Computed values

compound & symmetry & system & method & result \\
\hline
Ba$_3$SrZn$_2$W$_2$O$_{12}$ & R3m & N incorporated on the O sublattice (N$_{O}$), 9b position, fractional coordinates 0.17, 0.83, 0.08, optimal growth conditions for forming the defect & r2SCAN with HSE06 band edges & midgap formation energy 2.05 eV \\
ThCr2Si2-type BaCo$_2$As$_2$ & - & (103) facet, outermost layer Co, subsurface As & DFT-r2SCAN & displacement of surface cobalt atoms away from the middle of the slab -0.34 Å \\
AuGa$_{1.524}$Al$_{0.476}$ & Fm$\bar{3}$m & substitutionally disordered alloy & DFT-r2SCAN & atomic volume 18.6 Å³/atom \\
FeAl$_3$ & P4$_2$/mnm & (111) facet, outermost layer 2 Al, subsurface Fe and, on the other side, outermost layer Al, subsurface 2 Al & DFT-r2SCAN & surface energy averaged over both terminations 1.84 J/m^2; average isotropic surface stress (positive = tensile) 1.4 N/m \\